DFT results

AgLaPdPtAl$_{2}$ (P2/c, #13), 2 + 2 superlattice by HSE06 → volume 19.5 Å³/atom
Ni4CuAu (P-3m1), 1 + 1 superlattice by PBEsol → net moment 0.34 μB/atom
FeReAu$_{2}$Ga$_{4}$ (Pmm2, #25), 1 + 1 superlattice by r2SCAN → density of states within about 0.4 eV of the Fermi level 0.490 states/eV per atom, spin polarisation near the Fermi level -29.51 %, largest spin moment on one atom 2.759 μB
CsRbCd$_{2}$SbBi (Pma2, #28), 2 + 2 superlattice by r2SCAN → density 5.807 g/cm³, mean distance to the nearest neighbour 3.257 Å, lattice constant a 7.065 Å, lattice constant b 14.12 Å, lattice constant c 8.872 Å, mean distance from Rb to its 9 nearest neighbours 3.842 Å